Computed values

surface reaction IrF$_{3}$* → IrF$_{2}$* + F* on the Si-terminated IrSi(011) surface (axes b < a < c) / rev-vdW-DF2 (remark: further bonds break past the saddle) / Ir-F distance in the transition state (breaking bond): 2.24 Å / magnitude of the transition state's imaginary frequency (rigid slab): 239 cm-1 / net Bader charge on the adsorbate in the transition state: -1.68 e / zero-point correction to the forward barrier: -0.03 eV